Within DFT-HSE06, Pd2InO4 in I41/a is found to have a theoretical band gap of 0.00 eV. Within DFT-PBEsol, the (311) surface of CoGe2 in Cmce (no spin) is found to have a surface energy per unit area of 1.36 J m-2.